Calculated properties

scalar-relativistic r2SCAN run on isolated system of two neutral thallium atoms, lowest state identified, spin-unrestricted SCF finished: expectation value of S² at a separation of 1 Å = 0.00, expectation value of S² at a separation of 1.1 Å = 0.00, expectation value of S² at a separation of 1.2 Å = 0.00, expectation value of S² at a separation of 1.3 Å = 2.01, expectation value of S² at a separation of 1.4 Å = 2.01, expectation value of S² at a separation of 1.5 Å = 2.01
scalar-relativistic r2SCAN run on an isolated pair of neutral Na and S atoms, lowest electronic state found, spin-unrestricted finished: expectation value of S² at a separation of 0.125 Å = 3.75, expectation value of S² at a separation of 0.15 Å = 3.75, expectation value of S² at a separation of 0.2 Å = 0.75, expectation value of S² at a separation of 0.25 Å = 3.76, expectation value of S² at a separation of 0.3 Å = 3.76, expectation value of S² at a separation of 0.35 Å = 3.75
scalar-relativistic r2SCAN run on isolated neutral Na–Ru diatomic system, lowest state identified, spin-unrestricted SCF finished: expectation value of S² at a separation of 1.1 Å = 0.76, expectation value of S² at a separation of 1.2 Å = 0.77, expectation value of S² at a separation of 1.3 Å = 0.78, expectation value of S² at a separation of 1.4 Å = 0.80, expectation value of S² at a separation of 1.5 Å = 0.87, expectation value of S² at a separation of 1.6 Å = 1.07
scalar-relativistic r2SCAN run on isolated neutral Te–Pt diatomic system, lowest state identified, spin-unrestricted SCF finished: expectation value of S² at a separation of 0.9 Å = 0.00, expectation value of S² at a separation of 1 Å = 0.00, expectation value of S² at a separation of 1.1 Å = 0.00, expectation value of S² at a separation of 1.2 Å = 2.01, expectation value of S² at a separation of 1.3 Å = 2.01, expectation value of S² at a separation of 1.4 Å = 2.01
scalar-relativistic r2SCAN run on an isolated pair of neutral Ar and Ni atoms, lowest electronic state found, spin-unrestricted finished: expectation value of S² at a separation of 0.2 Å = 2.01, expectation value of S² at a separation of 0.25 Å = 2.00, expectation value of S² at a separation of 0.3 Å = 2.01, expectation value of S² at a separation of 0.35 Å = 2.01, expectation value of S² at a separation of 0.4 Å = 2.01, expectation value of S² at a separation of 0.45 Å = 2.01
scalar-relativistic r2SCAN run on isolated neutral V–Lu diatomic system, lowest state identified, spin-unrestricted SCF finished: expectation value of S² at a separation of 0.3 Å = 0.00, expectation value of S² at a separation of 0.35 Å = 0.00, expectation value of S² at a separation of 0.4 Å = 0.00, expectation value of S² at a separation of 0.45 Å = 0.00, expectation value of S² at a separation of 0.5 Å = 0.00, expectation value of S² at a separation of 0.6 Å = 0.00
scalar-relativistic r2SCAN run on isolated neutral Sn–Pb diatomic system, lowest state identified, spin-unrestricted SCF finished: expectation value of S² at a separation of 0.4 Å = 2.01, expectation value of S² at a separation of 0.45 Å = 2.01, expectation value of S² at a separation of 0.5 Å = 1.00, expectation value of S² at a separation of 0.6 Å = 6.01, expectation value of S² at a separation of 0.7 Å = 2.01, expectation value of S² at a separation of 0.8 Å = 2.01
scalar-relativistic r2SCAN run on an isolated pair of neutral N and Pd atoms, lowest electronic state found, spin-unrestricted finished: expectation value of S² at a separation of 0.15 Å = 1.02, expectation value of S² at a separation of 0.2 Å = 3.75, expectation value of S² at a separation of 0.25 Å = 3.75, expectation value of S² at a separation of 0.3 Å = 3.75, expectation value of S² at a separation of 0.35 Å = 3.75, expectation value of S² at a separation of 0.4 Å = 3.76